Simulation summary

Calculations on selenium replacing tellurium (SeTe) (3-fold site) in Sb4Te3 [R-3m] (16.7% Se-doped) with DFT (r2SCAN) yield a lattice constant a of 4.287 Å, a lattice constant c of 43.06 Å, a mean distance from the doped site to its 3 nearest neighbours of 2.853 Å and a change in volume per atom of -2.112 %.